DFT results

compound  space group  system  method  result
Sc2ZnO4 spinel (100)  -  -  r2SCAN meta-GGA  ionization energy 5.73 eV
Sc3C4 (10-1)  P2/c, #13  -  r2SCAN meta-GGA  E_surf 1.71 J/m²
GeSe2  P21/c  (100) surface  r²SCAN+rVV10  ionization energy 6.05 eV
SnPdMg (100)  Pnma, #62  -  r2SCAN meta-GGA  E_surf 0.95 J/m²
Cs3AsS3  P2_13, #198  -  HSE06 hybrid DFT  theoretical E_g 3.38 eV
hexagonal Pd2Ge  P-62m  -  r2SCAN meta-GGA  shear modulus of elasticity 44 GPa; E 122 GPa
Bi2TeSe  R-3m  -  r²SCAN+rVV10, from the Fermi surface  average unscreened plasma frequency 7.49 eV
WAl  P4/nmm  -  r2SCAN meta-GGA  bulk modulus 200 GPa